rhombohedral BeB₁₂N₂ (R3̄m) by DD-r²SCANH => calculated VBM–CBM gap 4.0 eV
La2CBr (R-3m) by r²SCAN+rVV10 => calculated VBM–CBM gap 0.0 eV
Ruddlesden-Popper SrLa₂Al₂O₇ (I4/mmm) by HSE06 => calculated VBM–CBM gap 4.4 eV
monoclinic Ge₂Si₂O₇ (P2₁) by HSE06 => calculated VBM–CBM gap 5.5 eV
monoclinic Cd₉O₂S₇ (P2₁) by HSE06 => calculated VBM–CBM gap 1.8 eV
orthorhombic PdHfO₄ (Pnc2) by r2SCAN => calculated VBM–CBM gap 0.9 eV
Li2SrSiO4 (I-42m) by r2SCAN => calculated VBM–CBM gap 5.9 eV
pure-silica chabazite (SiO2) (R-3m) by r2SCAN => calculated VBM–CBM gap 6.6 eV; vs experiment: SiO2 (α-quartz, P3121): band gap = 8.9 eV
tetragonal BeZnGe₂As₄ (I4̄) by HSE06 => calculated VBM–CBM gap 1.3 eV
tetragonal Ca₂MgCdZr₂Ti₂O₁₂ (P4₂) by r2SCAN => calculated VBM–CBM gap 3.1 eV
cubic Hf₄Os₃Zn (Im3̄m) by r2SCAN => calculated VBM–CBM gap 0.0 eV
delta-MoN (P63mc) by HSE06 => calculated VBM–CBM gap 0.0 eV; vs experiment: band gap = 0 eV (hexagonal, ordered, a metal, no gap)